Computed values

GaFe2Ti in Fm-3m, #225, biaxially strained by -1.5% in the (001) plane
functional: DFT-r2SCAN
mean Fermi speed: 2.022 10⁵ m/s
spin polarisation of the electronic states near the Fermi level: -89.16 %
maximum site-projected spin moment: 0.765 μ_B
E(ε) − E(0): 21.28 meV atom⁻¹
mean biaxial stress (tension positive): -4.857 GPa

PbRhSrBa in R3m, #160
functional: DFT (LDA)
remark: doubtful
mean Fermi speed: 3.337 10⁵ m/s

BiIn2Se in R-3m, #166
functional: HSEsol
mean Fermi speed: 11.04 10⁵ m/s

CdPd3 in Pm-3m, #221, same cell size and shape as Pd3In
functional: r²SCAN-L
remark: doubtful
mean Fermi speed: 3.140 10⁵ m/s

PtCoMn2 in P4/mmm, #123
functional: DFT (LDA)
remark: doubtful
mean Fermi speed: 3.573 10⁵ m/s

tetragonal RhTi
functional: DFT-r2SCAN
mean Fermi speed: 3.571 10⁵ m/s

PtGe in P63/mmc, on the lattice of ZrGe
functional: optB88-vdW
remark: doubtful
mean Fermi speed: 5.925 10⁵ m/s

TaMoIrRh in Pmmm, on the lattice of WMoIrRh
functional: DFT-r2SCAN
remark: doubtful
mean Fermi speed: 5.924 10⁵ m/s

RhZnTe in F-43m, #216
functional: LAK
mean Fermi speed: 6.697 10⁵ m/s

CuCoIrW in F-43m, #216
functional: DFT-r2SCAN
mean Fermi speed: 3.108 10⁵ m/s
spin polarisation of the electronic states near the Fermi level: 63.99 %

HfWCSi in R3m, at 5 GPa
functional: DFT-PBEsol
mean Fermi speed: 3.900 10⁵ m/s

InAs in P-6m2, #187
functional: DFT-r2SCAN
remark: doubtful
mean Fermi speed: 9.695 10⁵ m/s